First-principles data

At the r2SCAN level, Cu$_{2}$Ge in I4/mmm shows an Im ε$_{inter}$ at ħω = 0.5 eV of 42, an Im ε$_{inter}$ at ħω = 0.75 eV of 43, an Im ε$_{inter}$ at ħω = 1 eV of 23, an Im ε$_{inter}$ at ħω = 1.25 eV of 14, an Im ε$_{inter}$ at ħω = 1.5 eV of 12 and an Im ε$_{inter}$ at ħω = 2 eV of 14.